First-principles data

Crystal & Space group & Case & Functional & Remark & ZPE-uncorrected E$_{bind}$(H_i–vacancy) with attraction taken as positive [eV] & Vacancy trap binding energy for the hydrogen interstitial (attraction positive, r2SCAN ZPVE included) [eV] \\
\hline
MoSi2 & I4/mmm & H trapped at a vacancy of Mo, H next to 1 Si & r2SCAN+rVV10 on rescaled r2SCAN geometries & not checked against measurements & 0.66 & 0.70 \\